{"compound": "CHOH(ads) on CO-precovered Mo(110) with a CO areal density of 10.7 × 10^14 cm⁻²", "system": "A = 1.12 nm²", "method": "r²SCAN+rVV10//rev-vdW-DF2", "remark": "the same calculation in rev-vdW-DF2 missed its lab check on clean surfaces", "formation energy referenced to gas-phase CH₄, H₂O and H₂ [eV]": 1.71}
{"compound": "O vacancy near the a-Al₂O₃/monolayer-MoS₂ interface", "system": "2.6 Å from interface 2 on the amorphous Al₂O₃ side, site bound to 3 Al, Fermi energy at the valence band edge of the MoS₂ monolayer, chemical potential from molecular O₂", "method": "r²SCAN+rVV10", "remark": "one site in one model; a nearby site is lower; a lower state of another sort isn't counted; not converged with the cell's size; a lower structure may be missing; not checked against measurements", "formation energy of the +2 charge state [eV]": 3.16}
{"compound": "Nb on NbSi₂(101̄2), Si-terminated and precovered with 9.8 Si adatoms/nm²", "system": "A = 1.53 nm²", "method": "r²SCAN+rVV10//rev-vdW-DF2", "remark": "the same calculation in rev-vdW-DF2 missed its lab check on clean surfaces; the surface itself rearranges", "ΔE_form vs. Nb(s) [eV]": -1.12, "ΔE_ads relative to the clean surface (positive = weaker adsorption) [eV]": -1.07}
{"compound": "SiH2CH3 adsorbed on Si-terminated PtSi(011) (axes b < a < c) precovered with 3.8 CH2CHCH2 per nm²", "system": "A = 1.58 nm²", "method": "r²SCAN+rVV10//rev-vdW-DF2", "remark": "the same calculation in rev-vdW-DF2 missed its lab check on clean surfaces", "formation energy referenced to gas-phase CH₄, SiH₄ and H₂ [eV]": -0.29, "ΔE_ads relative to the clean surface (positive = weaker adsorption) [eV]": 0.63}
{"compound": "O vacancy near the interface of SiO2 on Si3N4 (model 2)", "system": "with the Fermi level at the a-Si₃N₄ VBM and O₂ molecules as reference state, 0.6 Å into a-SiO₂ from interface 1, 2 silicon neighbors", "method": "DFT-r2SCAN", "remark": "one site in one model; not checked against measurements", "formation energy of the +2 charge state [eV]": 5.52, "formation energy of the +1 charge state [eV]": 5.64, "formation energy of the 0 charge state [eV]": 5.72, "formation energy of the -1 charge state [eV]": 8.43, "formation energy of the -2 charge state [eV]": 12.48}
{"compound": "SiH₂I adsorbed on Si-terminated TaSi₂(101̄2) precovered with 7.9 Br per nm²", "system": "A = 1.53 nm²", "method": "RPBE//rev-vdW-DF2", "remark": "the same calculation in rev-vdW-DF2 missed its lab check on clean surfaces; the surface itself rearranges; the layer rearranges into a higher form than its reference, and a lower one may exist; an adsorbed state may be short-lived; the layer has a lower arrangement that the search missed; may include a further rebuilding of the surface", "formation energy referenced to gas-phase SiH₄, HI and H₂ [eV]": 0.56, "ΔE_ads relative to the clean surface (positive = weaker adsorption) [eV]": 1.53}
{"compound": "V_O near the a-HfO₂/a-Al₂O₃ interface", "system": "with the Fermi level at the a-HfO₂ VBM and O₂ molecules as reference state, 3.0 Å into a-Al₂O₃ from interface 1, 3 aluminum neighbors", "method": "DFT-HSE06", "remark": "one site in one model; not checked against measurements", "formation energy of the 0 charge state [eV]": 6.27}
{"compound": "S on O's site near the interface of amorphous HfO2 on monolayer MoS2", "system": "1.4 Å into the amorphous HfO2 from interface 2, at a site bonded to 3 Hf, Fermi level at the VBM of monolayer MoS2, against orthorhombic S8 and O2 molecules", "method": "HISS", "remark": "one site in one model; a nearby site is lower; a lower state of another sort isn't counted; includes a wider rearrangement of the stack; not checked against measurements", "formation energy of the +3 charge state [eV]": -1.72}
{"compound": "Ni(cyclo[CCHCHCHCH])(CH₂CHCH₂) adsorbed on Al-terminated NiAl(100)", "method": "rev-vdW-DF2", "remark": "this method missed its lab check; an adsorbate's ring lies on the surface, and has nearly left its metal", "energy of formation from Ni(s), CH₄(g) and H₂(g) [eV]": 6.10}
{"compound": "Al(CH3CH(CH2)CH3)(EtCp) adsorbed on Al/Ru-terminated RuAl(110)", "method": "RPBE//rev-vdW-DF2", "remark": "the same calculation in rev-vdW-DF2 missed its lab check; an adsorbate's ring lies on the surface, and has nearly left its metal; some starts fell apart, so it may be short-lived", "energy of formation from Al(s), CH₄(g) and H₂(g) [eV]": 10.23}
{"compound": "an O vacancy near the interface of ZrO2/SiO2 on Si(001)", "system": "0.4 Å into the amorphous SiO2 from interface 3, the second interface of SiO2 with ZrO2, at a site bonded to 1 Si + 2 Zr, Fermi level at the VBM of Si, against O2 molecules", "method": "DFT-r2SCAN", "remark": "one site in one model; not converged with the cell's size; not checked against measurements", "formation energy of the +1 charge state [eV]": 6.85}
{"compound": "an O vacancy near the interface of amorphous Al2O3 on monolayer WSe2", "system": "5.5 Å into the amorphous Al2O3 from interface 2, at a site bonded to 3 Al, Fermi level at the VBM of monolayer WSe2, against O2 molecules", "method": "HISS", "remark": "one site in one model; not checked against measurements", "formation energy of the +1 charge state [eV]": 5.38, "formation energy of the 0 charge state [eV]": 6.43}
{"compound": "CoH adsorbed on Co/Si-terminated CoSi2(110)", "method": "rev-vdW-DF2", "remark": "this method missed its lab check", "formation energy relative to Co(s) and H₂(g) [eV]": -1.31}
{"compound": "incoming N atom adsorbed on Ir(111) with 3.9 N per nm² already on the surface", "system": "A = 1.03 nm²", "method": "r²SCAN+rVV10//rev-vdW-DF2", "remark": "the same calculation in rev-vdW-DF2 missed its lab check on clean surfaces", "ΔE_form (ref. NH₃(g) and H₂(g)) [eV]": 1.09, "ΔE_ads relative to the clean surface (positive = weaker adsorption) [eV]": 0.57}
{"compound": "interstitial H near the a-La₂O₃/a-HfO₂ interface", "system": "0.7 Å from interface 1 in a-La₂O₃, bonded to 1 O for q = +1 and to 1 Hf + 2 La for q = -1, E_F at the VBM of a-La₂O₃, relative to H₂ molecules", "method": "DFT-HSE06", "remark": "one site in one model; its depth differs with its charge; not checked against measurements", "formation energy of the +1 charge state [eV]": -2.35}
{"compound": "interstitial H near the β-Ga₂O₃(2̄01)/a-SiO₂ interface", "system": "1.6 Å into the amorphous SiO2 from interface 2, bonded to 1 O at charge +1, bonded to 1 Ga at charge -1, Fermi level at the VBM of β-Ga2O3, against H2 molecules", "method": "HISS", "remark": "one site in one model; its depth differs with its charge; not checked against measurements", "formation energy of the +1 charge state [eV]": -4.95}